Calculated properties

We ran r²SCAN+rVV10 on LaRhGe (lanthanum rhodium germanide) (P4/nmm) (no spin) and found that its formation energy from the elements is -0.93 eV/atom. We ran DFT-r2SCAN on sulvanite-type Cu3VSe4 and found that its formation energy from the elements is -0.58 eV/atom. When the (001) facet of MgZrBi intermetallic (P4/nmm) is calculated with DFT-r2SCAN, the surface energy σ is 0.46 J m⁻². We ran DFT-r2SCAN on CaNi27Si26 (calcium nickel silicide) (Pm-3m) and found that its formation energy from the elements is -0.23 eV/atom.